Simulation summary

| formula | symmetry | system | functional | remark | result |
|---|---|---|---|---|---|
| AuCu5I6 | P3m1 | -2% biaxial strain in the (11-20) plane | MACE-MPA-0 (machine-learned potential) | - | energy relative to the unstrained cell 3.898 meV/atom; mean in-plane stress, positive in tension -1.073 GPa |
| Cu3Ge (copper germanide) | P-6m2, #187 | +1.5% biaxial strain parallel to (0001), zero out-of-plane strain | PBE | doubtful | energy relative to the unstrained cell 4.329 meV/atom |
| 1T-SnS2 | - | +3% biaxial strain parallel to (0001), zero out-of-plane strain | PBEsol+D3 | - | energy relative to the unstrained cell 18.54 meV/atom; mean in-plane stress, positive in tension 4.505 GPa |
| Pd-Au-Sn-Bi compound PdAuSn6Bi2 | P2, #3 | biaxial ε∥ = -2.4%, (100) plane | PBEsol | - | energy relative to the unstrained cell 7.334 meV/atom; mean in-plane stress, positive in tension -1.826 GPa |
| β-InI3 | - | biaxial ε∥ = -3%, (001) plane | rev-vdW-DF2 | - | energy relative to the unstrained cell 3.622 meV/atom; mean in-plane stress, positive in tension -0.477 GPa |
| Ru-Ni-Al compound RuNiAl2 | P4/mmm, #123 | ε = +3.6% along [001], all other strain components zero | PET-OMat-S (machine-learned potential) | - | energy relative to the unstrained cell 13.95 meV/atom; uniaxial stress, positive in tension 9.131 GPa |
| Zn2TeSe | P-4m2, #115 | biaxial ε∥ = +1%, (100) plane | PET-MAD-S 1.6 (machine-learned potential) | - | energy relative to the unstrained cell 1.576 meV/atom; mean in-plane stress, positive in tension 1.000 GPa |
| CsY2CAs | P4mm, #99 | +1% biaxial strain parallel to (001), zero out-of-plane strain | PBE | - | energy relative to the unstrained cell 1.707 meV/atom; mean in-plane stress, positive in tension 0.965 GPa |
| GaAlO3 (gallium aluminum oxide) | R32, #155 | [0001] axis strained uniaxially by +1.2% | PET-OMAD-S+D3(BJ) (machine-learned potential) | - | energy relative to the unstrained cell 1.294 meV/atom; uniaxial stress, positive in tension 3.791 GPa |
| NiFePBr | - | 2D form, -1.6% in-plane uniaxial strain perpendicular to the shortest lattice vector | PET-OMat-S (machine-learned potential) | - | energy relative to the unstrained cell 0.782 meV/atom; uniaxial stress, positive in tension -0.465 N/m |
| In2SeS | R3m | -0.75% uniaxial strain along [0001] | LDA | - | energy relative to the unstrained cell 0.292 meV/atom; uniaxial stress, positive in tension -0.263 GPa |
| MgCdZn2O4 (magnesium cadmium zinc oxide) | P3m1, #156 | biaxial ε∥ = -2.25%, (0001) plane | MACE-MPA-0 (machine-learned potential) | - | energy relative to the unstrained cell 6.948 meV/atom; mean in-plane stress, positive in tension -3.828 GPa |
| NiSe | - | sheet, +1% biaxial strain in its plane | SevenNet-0 (machine-learned potential) | - | energy relative to the unstrained cell 0.298 meV/atom; mean in-plane stress, positive in tension 0.141 N/m |
| Ge5Si3 | Cm | -2% uniaxial strain along [010] | Tersoff (force field) | - | energy relative to the unstrained cell 3.866 meV/atom; uniaxial stress, positive in tension -2.833 GPa |
| HfSnSi2O8 | I-4m2, #119 | -1.5% biaxial strain parallel to (001), zero out-of-plane strain | MACE-MPA-0 (machine-learned potential) | - | energy relative to the unstrained cell 7.059 meV/atom; mean in-plane stress, positive in tension -7.184 GPa |
| Ca2OsH6 (calcium osmium hydride) | Fm-3m, #225 | biaxial ε∥ = +1%, (110) plane | MACE-MPA-0 (machine-learned potential) | - | energy relative to the unstrained cell 0.863 meV/atom; mean in-plane stress, positive in tension 1.296 GPa |
| InGaTe2 | P-6m2 | -0.8% biaxial strain in the (0001) plane | PBEsol+D3 | - | energy relative to the unstrained cell 0.957 meV/atom; mean in-plane stress, positive in tension -0.593 GPa |
| TaTiSi2 | R-3m | -3% biaxial strain in the (0001) plane | PET-OMat-S (machine-learned potential) | - | energy relative to the unstrained cell 8.546 meV/atom; mean in-plane stress, positive in tension -2.992 GPa |
| CoNiSi4 (cobalt nickel silicide) | R-3m, #166 | biaxial ε∥ = +1%, (10-10) plane | GFN1-xTB (tight binding) | - | energy relative to the unstrained cell 1.399 meV/atom; mean in-plane stress, positive in tension 1.432 GPa |
| WGeSi | I4mm, #107 | [110] axis strained uniaxially by -3.6% | PET-OMat-S (machine-learned potential) | - | energy relative to the unstrained cell 24.76 meV/atom; uniaxial stress, positive in tension -15.64 GPa |
| Cu2CdSnTe2S2 | Fmm2 | +1% biaxial strain in the (001) plane | SevenNet-l3i5 (machine-learned potential) | - | energy relative to the unstrained cell 0.753 meV/atom; mean in-plane stress, positive in tension 0.463 GPa |
| MoSSe | P-6m2, #187 | biaxial ε∥ = -1.6%, (0001) plane | PBE+D3(BJ) | - | energy relative to the unstrained cell 7.973 meV/atom; mean in-plane stress, positive in tension -4.271 GPa |
| B3 BeSe | - | +3% [110]/[001] shear strain | PET-MAD-S 1.6 (machine-learned potential) | - | energy relative to the unstrained cell 3.565 meV/atom; shear stress 2.170 GPa |
| HgZn4S3Se2 | Cm, #8 | biaxial ε∥ = -2%, (0001) plane | PET-MAD-S 1.6 (machine-learned potential) | - | energy relative to the unstrained cell 6.822 meV/atom; mean in-plane stress, positive in tension -2.541 GPa |